First-principles data

Task: estimate the r2SCAN result for InTaRu2 [P4/mmm].
Answer: Vzz at the Ru nucleus -3.90 ×10²¹ V/m², ruthenium electric field gradient (EFG) asymmetry parameter 0.00, modulus of the ruthenium nuclear quadrupole coupling e²Qq/h 43.4 MHz, highest zero-field quadrupole resonance frequency of the Ru nuclei 13.0 MHz, Vzz at the Ta nucleus 10.3 ×10²¹ V/m² and tantalum electric field gradient (EFG) asymmetry parameter 0.00

Task: estimate the r2SCAN result for MgGeS3O12 [R3c].
Answer: Vzz at the Mg nucleus 0.033 ×10²¹ V/m², magnesium electric field gradient (EFG) asymmetry parameter 0.00, modulus of the magnesium nuclear quadrupole coupling e²Qq/h 0.159 MHz, highest zero-field quadrupole resonance frequency of the Mg nuclei 0.048 MHz, Vzz at the Ge nucleus -0.92 ×10²¹ V/m² and germanium electric field gradient (EFG) asymmetry parameter 0.00

Q: What does r2SCAN+rVV10 give for Bi5FrS8 [C2/m]?
A: The E_hull is 22 meV/atom, the calculated density is 6.28 g/cm^3 and the E_form (SOC) is -0.457 eV per atom.

Task: estimate the r2SCAN+rVV10 result for GaUCl6 [C2/m].
Answer: maximum sphere-projected spin moment 1.12 μB